Simulation summary

HSE06 predicts that orthorhombic GaCd2LiSe2S2 [Fmm2] (remark: doubtful: it includes the strain energy of another functional's geometry) has a mixing energy relative to LiCd2GaS4 and LiCd2GaSe4 in the I-42m structure of 6.068 meV atom⁻¹.